[r2SCAN with semicore states] amorphous In-Ga-O with In:Ga = 3:1, O atom (bonded to 3 In at 2.09 to 2.14 Å), defect-free, quenched sample 6 (remark: such values missed their lab check; a learned potential made the glass): oxygen-17 quadrupolar coupling C_Q = 5.26 MHz
[DFT (r2SCAN)] a-In–Ga–Zn–O with cation ratio In:Ga:Zn = 2:1:3, O atom (bonded to 1 Ga and 2 Zn; 3.69 Å from the defect) at an O vacancy (charge 0; the missing O was bonded to 1 In, 1 Ga and 1 Zn; nearest metals Ga at 1.7 Å, Zn at 1.7 Å, In at 2.2 Å, In at 3.0 Å and Zn at 3.3 Å) (remark: such values missed their lab check; a learned potential made the glass): oxygen-17 quadrupolar coupling C_Q = 4.83 MHz, electric field gradient asymmetry parameter = 0.62
[HSE06 on r2SCAN geometries] amorphous In-Ga-Zn oxide (In:Ga:Zn = 1:3:6), O atom (bonded to 1 In and 3 Zn; 2.70 Å from the defect) at an O vacancy (charge 0; the missing O was bonded to 3 In and 1 Zn; nearest metals In at 2.0 Å, Zn at 2.4 Å, In at 2.5 Å, In at 2.5 Å and In at 3.0 Å) (remark: such values missed their lab check; a learned potential made the glass; it may ionize in a larger cell): oxygen-17 quadrupolar coupling C_Q = -2.43 MHz
[DFT (r2SCAN)] a-In–Ga–Zn–O with cation ratio In:Ga:Zn = 1:2:1, O atom (bonded to 1 In, 2 Ga and 1 Zn; 2.94 Å from the defect) at an O vacancy (charge 0; the missing O was bonded to 1 In and 2 Ga; nearest metals Ga at 1.5 Å, Ga at 1.6 Å, In at 2.3 Å, Zn at 2.9 Å and Zn at 2.9 Å) (remark: such values missed their lab check; a learned potential made the glass): oxygen-17 quadrupolar coupling C_Q = 3.25 MHz, electric field gradient asymmetry parameter = 0.54
[LAK on r2SCAN geometries] low-density non-crystalline InGaZnO₄ (mass density 4.75 g/cm³), O atom (bonded to 2 Ga and 1 Zn; 1.80 Å from the defect) at an O vacancy (charge +2; the missing O was bonded to 2 Ga and 2 Zn; nearest metals Ga at 1.7 Å, Zn at 2.1 Å, Ga at 2.5 Å, Zn at 2.7 Å and Ga at 3.1 Å) (remark: such values missed their lab check; a learned potential made the glass; includes a lasting rearrangement of the glass): oxygen-17 quadrupolar coupling C_Q = 4.32 MHz
[LAK on r2SCAN geometries] a-In–Ga–Zn–O with cation ratio In:Ga:Zn = 2:3:1, O atom (bonded to 2 Ga and 1 Zn at 1.83 to 1.97 Å), defect-free, quenched sample 4 (remark: such values missed their lab check; a learned potential made the glass): oxygen-17 quadrupolar coupling C_Q = 3.98 MHz
[LAK on r2SCAN geometries] amorphous Ga-Zn-O with Ga:Zn = 1:2, O atom (bonded to 1 Ga and 3 Zn; 3.47 Å from the defect) at an O vacancy holding two H (charge +2; as one H on metal and a hydroxyl; the missing O was bonded to 2 Ga and 1 Zn; nearest metals Ga at 1.9 Å, Ga at 1.9 Å, Ga at 2.9 Å, Zn at 3.0 Å and Zn at 3.3 Å) (remark: such values missed their lab check; a learned potential made the glass; the sign means little, as η is near 1): oxygen-17 quadrupolar coupling C_Q = -1.79 MHz
[HSE06 on r2SCAN geometries] a-In–Ga–Zn–O with cation ratio In:Ga:Zn = 4:2:3, O atom (bonded to 3 In and 1 Zn; 3.03 Å from the defect) at an O vacancy with one H 2.2 Å away (charge -1; as H on metal; the missing O was bonded to 2 In and 2 Ga; the metals nearest to the vacant site are In at 1.5 Å, Zn at 1.7 Å, In at 2.3 Å, Ga at 2.8 Å and Ga at 3.7 Å) (remark: such values missed their lab check; a learned potential made the glass; metals trap two of the electrons, and in HSE06 such forms are almost never as stable as charge +1; the sign means little, as η is near 1): oxygen-17 quadrupolar coupling C_Q = -1.92 MHz
[r2SCAN with semicore states] a-In–Ga–Zn–O with cation ratio In:Ga:Zn = 1:4:1, O atom (bonded to 2 Ga and 1 Zn at 1.90 to 2.07 Å), defect-free, quenched sample 7 (remark: such values missed their lab check; a learned potential made the glass): oxygen-17 quadrupolar coupling C_Q = 3.89 MHz
[HSE06 on r2SCAN geometries] amorphous In-Ga-Zn oxide (In:Ga:Zn = 2:1:2), O atom (bonded to 3 In; to 3 In and 1 Zn without the defect; 3.95 Å from the defect) at an O vacancy (charge +2; the missing O was bonded to 3 In; nearest metals In at 2.3 Å, In at 2.4 Å, In at 2.5 Å, Zn at 3.2 Å and In at 3.4 Å) (remark: such values missed their lab check; a learned potential made the glass; includes a lasting rearrangement of the glass): oxygen-17 quadrupolar coupling C_Q = 3.57 MHz
[HSE06 on r2SCAN geometries] amorphous In-Ga-Zn oxide (In:Ga:Zn = 5:1:6), O atom (bonded to 1 In and 3 Zn; 2.82 Å from the defect) at interstitial H (charge -1; as H on metal; nearest metals Zn at 1.6 Å, Zn at 1.9 Å, In at 2.0 Å, Zn at 2.2 Å and In at 3.4 Å) (remark: such values missed their lab check; a learned potential made the glass; usually not the lowest form at this charge): oxygen-17 quadrupolar coupling C_Q = -1.39 MHz
[DFT (r2SCAN)] amorphous Ga-Zn-O with Ga:Zn = 5:1, O atom (bonded to 3 Ga; 3.53 Å from the defect) (the higher in coupling of 2 such) at interstitial H (charge -1; as a hydroxyl; nearest metals Ga at 2.4 Å, Ga at 2.6 Å, Ga at 2.7 Å, Zn at 3.0 Å and Ga at 3.2 Å) (remark: such values missed their lab check; a learned potential made the glass; metals trap two of the electrons): oxygen-17 quadrupolar coupling C_Q = 6.58 MHz, electric field gradient asymmetry parameter = 0.21